an O vacancy with added F near the interface of nitrided SiO2 on the polar faces of 4H-SiC (0.6 Å into nitrided a-SiO₂ from interface 2 (C-face 4H-SiC(0001̄)/SiO₂)) was studied in HSE06 (remark: one site in one model; shallow levels aren't counted; its depth differs with its charge), where its stable charge with the Fermi level at the CBM of 4H-SiC equals -1 e.

cyclo[CH2CH2CH2CH2CH2CH2CH2CH] adsorbed on Pt(111) was studied in RPBE//rev-vdW-DF2 (remark: the same calculation in rev-vdW-DF2 missed its lab check), where its formation energy (against CH4(g) and H2(g)) equals 7.66 eV.

A pair made of a titanium dopant on an aluminum site and a calcium dopant on an aluminum site in wurtzite aluminum nitride (P6₃mc, hexagonal) (spin-1/2 center with charge +1 and roughly C1 symmetry) was studied in r2SCAN on HSE06 geometries, where its net spin on all the Al atoms equals -0.01 electrons, its net spin on all the Ca atoms equals 0.05 electrons, its net spin on all the N atoms equals 0.96 electrons and its net spin on all the Ti atoms equals 0.00 electrons.

Within rev-vdW-DF2, CH₃CH(CH₃)OH adsorbed on CH₂CHCH₂-precovered Ru(0001) with 2.9 CH₂CHCH₂ per nm² (surface cell area 1.02 nm²) is found to have a longest C-C bond length within the adsorbate of 1.52 Å and a C-O bond length within the adsorbate of 1.45 Å.

Within r2SCAN on HSE06 geometries, a pair made of a nitrogen-site vacancy and a hafnium dopant on a silicon site in beta-silicon nitride (P6₃/m, hexagonal) (charge -2, spin 1/2, on the N site with 3 Si at a mean 1.74 Å, about Cs symmetry, nucleus: Si with 4 N at 1.71 to 1.75 Å, 5.2 Å from the atom with the most spin, mean of 2 alike) (remark: the isotropic part lacks core polarization) is found to have an isotropic ²⁹Si hyperfine coupling a of -5.41 MHz and an axial ²⁹Si hyperfine coupling b (A∥ = a + 2b) of -0.47 MHz.

The reaction OH(surface) + HF(g) → F(surface) + H2O(g) on hydroxylated tetragonal SrTiO₃(001) surface with SrO termination in reconstructed form, carrying OH that bridge two Sr and lattice OH, after 3.3 OH per nm² were exchanged for F (1.21 nm² surface cell) was studied in RPBE//r2SCAN+rVV10 (remark: not checked against measurements), where its mean reaction energy (from zero up to this coverage) equals -0.80 eV and its mean reaction energy (from 1.7 per nm² up to this coverage) equals -0.79 eV.

A Zn atom (bonded to 4 O; 3.08 Å from the defect) at interstitial H (charge +1; as a hydroxyl; nearest metals In at 2.5 Å, Zn at 2.5 Å, Zn at 2.5 Å, Ga at 2.8 Å and Zn at 3.1 Å) in amorphous InGaZnO4 was studied in HSE06 on r2SCAN geometries (remark: such values missed their lab check; a learned potential made the glass), where its quadrupole coupling C_Q of ⁶⁷Zn equals -19.1 MHz.

Within HSE06 on r2SCAN geometries, an In atom (bonded to 5 O; to 4 O without the defect; 1.75 Å from the defect) at an O vacancy (charge +2; the missing O was bonded to 2 In and 1 Ga; nearest metals In at 1.7 Å, Ga at 2.1 Å, In at 2.5 Å, Ga at 2.8 Å and Zn at 3.0 Å) in non-crystalline In–Ga–Zn oxide with [In]:[Ga]:[Zn] = 2:3:1 (remark: such values missed their lab check, which had only other elements; a learned potential made the glass; includes a lasting rearrangement of the glass) is found to have a quadrupole coupling C_Q of ¹¹⁵In of 121 MHz.